the Ag2InGaTe2Se2 (11-1) surface (C2, monoclinic) (top layer Ag, then Se, from the bulk band edges) was studied in r2SCAN+rVV10, where its ionization energy equals 5.43 eV.
The (101) surface of Bi4Ta2O11 (P-1) (ending in 2 O (out of BiO2) over Bi (out of BiO2) and Bi, from the bulk band edges) was studied in HSE06 hybrid DFT, where its ionization energy equals 6.27 eV.
the CsTbP4O12 (100) surface (P2_1, monoclinic) (top layer O, then O and P, from the bulk band edges) was studied in r2SCAN meta-GGA (remark: 4f levels left out), where its ionization energy equals 8.51 eV.
Within r2SCAN meta-GGA, the TbNbO4 (11-1) surface (C2/c, monoclinic) (top layer O, then Tb, from the bulk band edges) (remark: 4f levels left out) is found to have an ionization energy of 5.88 eV.
The (010) surface of MnAl2Se2S2 (C2) (ending in half a plane of Al over 2 S, from the bulk band edges) was studied in r2SCAN meta-GGA, where its ionization energy equals 7.45 eV.
The (100) surface of RhSbO4 (I41md) (ending in O over RhSbO2, from the bulk band edges) was studied in HSE06 hybrid DFT, where its ionization energy equals 7.57 eV.
the GeNTe (023) surface (C2/m, monoclinic) (top layer half a plane of Te, then Ge, Ge, 2 Te and Ge, from the bulk band edges) was studied in HSE06 hybrid DFT, where its ionization energy equals 4.41 eV.
the Ca4Ta2O9 (10-2) surface (P2_1/c, monoclinic) (top layer CaO, then Ca2O, from the bulk band edges) was studied in r2SCAN meta-GGA, where its ionization energy equals 5.24 eV.
Within HSE06 hybrid DFT, the Sr2Sb2O2S3 (010) surface (C2/m, monoclinic) (top layer Sr2Sb2O2S3, then Sr2Sb2O2S3, from the bulk band edges) is found to have an ionization energy of 4.18 eV.
the SrVN2 (100) surface (P2_1/c, monoclinic) (top layer Sr, then N, from the bulk band edges) was studied in r2SCAN meta-GGA, where its ionization energy equals 2.11 eV.
The (010) surface of Sr2Al6O11 (Pnnm) (ending in 2 Al over O, from the bulk band edges) was studied in r2SCAN meta-GGA, where its ionization energy equals 6.66 eV.
the hexagonal WSi2 (10-10) surface (top layer W, then 2 Si, from the bulk band edges) was studied in r2SCAN meta-GGA, where its ionization energy equals 4.02 eV.